Calculated properties

compound	space group	system	method	remark	result
the intermediate in the aqueous cleavage of the Hf-N bond of HfF3-NH2 (a cluster model of the oxidised surface of a nitride of Hf) by F⁻	-	3 further explicit waters, etchant at 1 mol/L, a path on which the metal first binds the new group; at this point: with the bond whole and a new group other than water on the metal	B3LYP-D4/C-PCM	-	d(Hf–N) for the bond to the leaving group 2.401 angstrom; new-bond length d(Hf–O) 2.041 angstrom; angle θ between the newly formed bond and the bond to the leaving group (LG) 180 deg
o-HfO₂	No. 29	Sr–N defect pair (Sr_{Hf}–N_{O}), charge 0, spin 1/2, on the O site with 3 Hf at a mean 2.10 Å, about C1 symmetry, nucleus: Sr with 7 O at 2.34 to 2.92 Å and 1 N at 2.71 Å, part of the defect, 2.71 Å from the atom with the most spin	DD-PBE0 on HSE06 geometries	the electron may be partly the host's own; the isotropic part lacks core polarization	a_iso(⁸⁷Sr) 0.41 MHz; axial hyperfine constant b(⁸⁷Sr) (with A∥ = a + 2b) -0.34 MHz
N₂O* → NO* + N* on EtCp-precovered Mo(110) (2.3 EtCp/nm²)	-	1.75 nm² cell	RPBE//rev-vdW-DF2	-	reverse activation energy relative to the separately adsorbed products 2.31 eV; transition-state energy referenced to the vapour-phase reactant -1.16 eV
first-order saddle point along the gas-phase oxidative-addition pathway from CuI + CH₃CH₂I to Cu(C₂H₅)I₂	-	triplet path	ωB97X-D3(BJ)	-	breaking C–I bond length 2.28 angstrom; breaking-bond C-I MBO 0.73; Cu-C distance (forming bond) 4.34 angstrom; Mayer bond order of the developing copper–carbon bond 0.13; Cu-I distance (forming bond) 2.48 angstrom; Mayer bond order of the developing copper–iodine bond 0.88
the second transition state in the aqueous cleavage of the Si-Si bond of SiHF2-SiH3 (a cluster model of silicon) by F⁻ with NH4⁺	-	3 further explicit waters, etchant at 1 mol/L, its parts already together, associative path; at this point: Si-Si breaks	ωB97M-V/SMD//B3LYP-D4	-	WBI of the Si–Si bond to the leaving group 0.23; q_IAO(central Si) 1.70 e; intrinsic atomic orbital (IAO) charge of the departing silicon -0.22 e
N on O's site near the interface of amorphous SiO2 on amorphous InGaZnO4	-	0.8 Å into the amorphous InGaZnO4 from interface 1, at a site bonded to 1 Ga + 1 In + 1 Si	hybrid DFT (HSE06)	one site in one model; the glass itself may hold the carrier; includes a wider rearrangement of the stack; not converged with the cell's size; an unsure charge correction; this method missed its lab check; includes rebonding	ΔQ (+5/-1) 46.2 amu^½ Å
m-HfO₂(010) clad between Pt(111) electrode layers	-	O atom (bonded to 1 Si at 1.75 Å and 3 Hf at 2.17 to 2.35 Å; bonded to the added Si; 4.1 Å into the monoclinic HfO2(010) from the electrode's outer plane) at Si on Hf's site (3.2 Å into the monoclinic HfO2(010) from the electrode's outer plane) in a stack	LAK ΔSCF on r²SCAN geometries	atoms' shifts narrowly missed their lab check; one small model of the interface; atoms move off their sites; the shift's zero is unsure by a few tenths of an eV	O 1s core-level shift relative to the mean binding energy 3 to 5.5 Å from the metal in defect-free monoclinic HfO₂(010) 1.17 eV
WC	P-6m2	dissolved Be, rich limits set by the pure elements or spontaneous vacancies, ignoring other compounds	optB86b-vdW on r²SCAN geometries	the same calculation in r2SCAN missed its lab check; may not be converged with the cell's size; this route is in doubt	activation energy for W-vacancy-mediated diffusion at equilibrium under W-rich conditions, referenced to the most stable site 12.77 eV; C-rich equilibrium activation enthalpy of diffusion via V_W, with its most stable site as the zero of energy 11.79 eV
Ga-Zn-O in the amorphous phase (Ga:Zn at. ratio 1:1)	-	O atom (bonded to 2 Ga and 2 Zn at 1.90 to 2.06 Å), defect-free, quenched sample 5	LAK on r²SCAN geometries	such values missed their lab check; a learned potential made the glass	¹⁷O NMR quadrupolar coupling parameter C_Q -2.29 MHz
bare Ru(0001)	-	band of the rock of CH3 bonded to In (the higher in wavenumber of 2 such; one mode per cell) at the reacting site after the step InMe3 → InMe2* + Me*, 1.0 nm² cell	rev-vdW-DF2	not checked against measurements; the product may have lower forms	IR intensity per cell from the dynamic dipole normal to the surface 22 km/mol
W diffusion along the coincidence interface of Ru(0001) with Ta-terminated WC-type TaN(0001)	-	matched at 16:13 surface cells, rotated by 13.9°, TaN strained by 2.2% and 2.2%	DFT (PBEsol)	the same calculation in r2SCAN missed its lab check; an idealized interface; metastable, as the host can rebuild around the defect	energy barrier for migration along [21̄1̄0] of the pair formed by W on a Ru site and a Ru vacancy 2.93 eV; energy barrier for migration along [011̄0] of the pair formed by W on a Ru site and a Ru vacancy 2.93 eV
α-cristobalite SiO2(101) with 4.9 single silanols per nm²	-	band of the bend of OH bonded to Si (mixed with the C-C stretch of CH3 bonded to C; rock of CH3 bonded to C; 2 modes per cell) at the reacting site after the step O-SiMe3* + AlMe2(OiPr) → O-AlMe(OiPr)* + SiMe4 (earlier: SiMe3(NMe2) binds at O-H and loses NMe2 as HNMe2), 1.6 nm² cell	r²SCAN+rVV10	such values missed their lab check in r2SCAN+rVV10; the product may have lower forms	intensity-weighted band centre (harmonic) 1155 cm⁻¹; harmonic band position after H → D exchange 880 cm⁻¹